{"formula": "antifluorite rubidium oxide", "sg": "#225", "xc": "HISS", "calculated Eg [eV]": 3.30}